First-principles data

According to optB88-vdW on rev-vdW-DF2 geometries, an ordered monolayer of the thiol C11H24S (R-SH → RS* + H*, R = undecyl, H* on a surface anion) on unfunctionalized Cu2O(111) (remark: not checked against measurements; a non-stoichiometric surface may be more stable; a small difference, which magnifies errors; at one density or more, the molecules pull a cation off the surface, and may etch it; at one density or more, includes a rearrangement of the surface) has a reaction energy per additional molecule as coverage goes from 3.23 to 4.84 nm⁻² (negative if favourable) of -3.0 eV.
At the optB88-vdW on rev-vdW-DF2 geometries level, an ordered monolayer of the alkyne C20H38 (R-C≡CH → RCC* + ½ H2, R = octadecyl) on bare Cu(100) (remark: not checked against measurements; a small difference, which magnifies errors) shows a reaction energy per additional molecule as coverage goes from 3.94 to 4.51 nm⁻² (negative if favourable) of -2.5 eV and a reaction energy per additional molecule as coverage goes from 4.51 to 5.26 nm⁻² (negative if favourable) of -3.0 eV.
At the rev-vdW-DF2 level, an ordered monolayer of the aminosilane C16H21NSi (O-H* + R-SiMe2(NMe2) → O-SiMe2R* + HNMe2, R = biphenyl-4-yl) on OH-covered (0001) face of α-Al2O3 bearing 15.3 bridging OH groups per square nanometre (remark: not checked against measurements; a small difference, which magnifies errors) shows a reaction energy per additional molecule as coverage goes from 2.04 to 2.56 nm⁻² (negative if favourable) of 0.2 eV.
According to rev-vdW-DF2, an ordered monolayer of the alkene C14H28 (Si-H* + R-CH=CH2 → Si-CH2CH2R*, R = dodecyl) on Si(111) with every atop Si site capped by one H atom (remark: not checked against measurements; a small difference, which magnifies errors) has a reaction energy per additional molecule as coverage goes from 3.13 to 3.91 nm⁻² (negative if favourable) of -2.6 eV and a reaction energy per additional molecule as coverage goes from 3.91 to 5.21 nm⁻² (negative if favourable) of 0.3 eV.
According to BEEF-vdW on rev-vdW-DF2 geometries, an ordered monolayer of the silanetriol C2H8O3Si (O-H* + R-Si(OH)3 → O-Si(OH)2R* + H2O, R = ethyl) on OH/NH-terminated β-Si3N4(0001) (6.0 and 6.0 nm⁻², respectively) (remark: not checked against measurements; the silanes aren't cross-linked; a small difference, which magnifies errors) has a reaction energy per additional molecule as coverage goes from 2.00 to 4.00 nm⁻² (negative if favourable) of -0.1 eV.
According to rev-vdW-DF2, an ordered monolayer of the phosphonic acid C18H39O3P (R-PO(OH)2 → RPO3* + H2, R = octadecyl) on bare TiN(100) (remark: not checked against measurements; a small difference, which magnifies errors; at one density or more, includes a rearrangement of the surface) has a reaction energy per additional molecule as coverage goes from 3.74 to 4.48 nm⁻² (negative if favourable) of -3.3 eV.
According to ωB97M-V//r2SCAN+rVV10, an inhibitor layer of tris(dimethylamino)(methyl)silane (bound by SiMe(NMe2)3 + H* → SiC5H15N2* + C2H7N) on amorphous HfO2 surface bearing 6.7 OH groups per nm² (1.19 nm² of surface per supercell) (remark: r2SCAN+rVV10 missed its lab check on layers' densities and losses; one patch of a glass that a learned potential made; this layer may not form) has a stepwise reaction energy per added molecule for a coverage increase from 0 to 0.8 molecules/nm² of -1.42 eV, a stepwise reaction energy per added molecule for a coverage increase from 0.8 to 1.7 molecules/nm² of -1.58 eV and a stepwise reaction energy per added molecule for a coverage increase from 1.7 to 2.5 molecules/nm² of -0.66 eV.
According to optB88-vdW//r2SCAN+rVV10, an inhibitor layer of 1-octanethiol (bound by OctSH → C8H17S* + ½ H2) on bare Mo(110) (1.54 nm² cell) (remark: r2SCAN+rVV10 missed its lab check on layers' densities and losses) has a stepwise reaction energy per added molecule for a coverage increase from 0 to 0.7 molecules/nm² of -3.26 eV, a stepwise reaction energy per added molecule for a coverage increase from 0.7 to 1.3 molecules/nm² of -3.44 eV, a stepwise reaction energy per added molecule for a coverage increase from 1.3 to 2 molecules/nm² of -3.07 eV, a stepwise reaction energy per added molecule for a coverage increase from 2 to 2.6 molecules/nm² of -2.84 eV, a stepwise reaction energy per added molecule for a coverage increase from 2.6 to 3.3 molecules/nm² of -2.96 eV and a stepwise reaction energy per added molecule for a coverage increase from 3.3 to 3.9 molecules/nm² of -3.62 eV.
According to optB88-vdW on rev-vdW-DF2 geometries, an ordered monolayer of the phosphonic acid C2H7O3P (R-PO(OH)2 → RPO3H* + ½ H2, R = ethyl) on bare Co(0001) (remark: not checked against measurements; a small difference, which magnifies errors) has a reaction energy per additional molecule as coverage goes from 3.17 to 3.81 nm⁻² (negative if favourable) of -2.1 eV and a reaction energy per additional molecule as coverage goes from 3.81 to 4.76 nm⁻² (negative if favourable) of -2.3 eV.
At the r2SCAN+rVV10 level, an inhibitor layer of 1-octanethiol (bound by OctSH → C8H17S* + ½ H2) on clean W(110) surface (1.48 nm² of surface per supercell) (remark: this method missed its lab check on layers' densities and losses) shows a stepwise reaction energy per added molecule for a coverage increase from 4 to 4.7 molecules/nm² of -2.07 eV, a stepwise reaction energy per added molecule for a coverage increase from 4.7 to 5.4 molecules/nm² of -2.47 eV, a stepwise reaction energy per added molecule for a coverage increase from 5.4 to 6.1 molecules/nm² of -3.23 eV and a stepwise reaction energy per added molecule for a coverage increase from 6.1 to 6.7 molecules/nm² of 1.33 eV.
At the rev-vdW-DF2 level, an ordered monolayer of the alcohol C12H26O (R-OH → RO* + H*, R = dodecyl, H* on a surface anion) on pristine m-ZrO2(-111) (remark: not checked against measurements; a small difference, which magnifies errors; at one density or more, protons moved, so the layer isn't quite the equation's product) shows a reaction energy per additional molecule as coverage goes from 2.25 to 4.51 nm⁻² (negative if favourable) of -2.1 eV.
At the rev-vdW-DF2 level, an ordered monolayer of the thiol C12H26S (R-SH → RS* + ½ H2, R = dodecyl) on bare Rh(111) surface (remark: not checked against measurements; a small difference, which magnifies errors) shows a reaction energy per additional molecule as coverage goes from 4.02 to 4.60 nm⁻² (negative if favourable) of -2.6 eV and a reaction energy per additional molecule as coverage goes from 4.60 to 5.36 nm⁻² (negative if favourable) of -1.8 eV.
According to BEEF-vdW on rev-vdW-DF2 geometries, an ordered monolayer of the phosphonic acid C8H19O3P (R-PO(OH)2 → RPO3H* + ½ H2, R = octyl) on bare Ru(0001) surface (remark: not checked against measurements; a small difference, which magnifies errors) has a reaction energy per additional molecule as coverage goes from 3.17 to 3.97 nm⁻² (negative if favourable) of -1.7 eV and a reaction energy per additional molecule as coverage goes from 3.97 to 4.54 nm⁻² (negative if favourable) of -1.4 eV.
At the optB88-vdW on rev-vdW-DF2 geometries level, an ordered monolayer of the alkyne C10H18 (R-C≡CH → RCC* + ½ H2, R = octyl) on bare Au(111) surface (remark: not checked against measurements; without the herringbone reconstruction; a small difference, which magnifies errors) shows a reaction energy per additional molecule as coverage goes from 3.92 to 4.58 nm⁻² (negative if favourable) of -0.8 eV and a reaction energy per additional molecule as coverage goes from 4.58 to 5.49 nm⁻² (negative if favourable) of -0.5 eV.
At the rev-vdW-DF2//r2SCAN+rVV10 level, an inhibitor layer of methoxytrimethylsilane (bound by SiMe3(OMe) + H* → SiC3H9* + CH4O) on amorphous SiO2 with 4.1 OH per nm² (1.45 nm² cell) (remark: r2SCAN+rVV10 missed its lab check on layers' densities and losses; one patch of a glass that a learned potential made; the slab has a lower form; this layer may not form) shows a stepwise reaction energy per added molecule for a coverage increase from 0 to 0.7 molecules/nm² of -0.44 eV, a stepwise reaction energy per added molecule for a coverage increase from 0.7 to 1.4 molecules/nm² of -0.46 eV, a stepwise reaction energy per added molecule for a coverage increase from 1.4 to 2.1 molecules/nm² of -0.22 eV, a stepwise reaction energy per added molecule for a coverage increase from 2.1 to 2.8 molecules/nm² of -0.01 eV and a stepwise reaction energy per added molecule for a coverage increase from 2.8 to 3.4 molecules/nm² of 0.36 eV.
At the optB88-vdW//r2SCAN+rVV10 level, an inhibitor layer of butanethiol (bound by BuSH + NH2* → C4H9S* + NH3) on amorphous Si2N2O surface terminated with 1.7 NH2, 3.4 OH and 3.4 NH groups per nm² (1.18 nm² of surface per supercell) (remark: r2SCAN+rVV10 missed its lab check on layers' densities and losses; one patch of a glass that a learned potential made; the slab has a lower form; this layer may not form) shows a stepwise reaction energy per added molecule for a coverage increase from 0 to 0.8 molecules/nm² of -0.48 eV.